Computed values

We ran HSE06 on defect complex of an oxygen vacancy and an added hydrogen atom near the a-HfO2/a-InGaZnO4 heterointerface (depth in a-HfO2 = 1.9 Å, relative to interface 1) (remark: one site in one model; includes a wider rearrangement of the stack; a lower structure may be missing; the passivant doesn't stay bonded at the defect; not checked against measurements) and found that its binding energy of H relative to interstitial H at 5.6 Å into the amorphous HfO2, positive for bound, EF at the a-InGaZnO4 VBM is 0.99 eV and its EB, positive when bound, relative to interstitial H 5.6 Å deep in amorphous HfO2, EF = E_CBM of amorphous InGaZnO4 is 0.99 eV.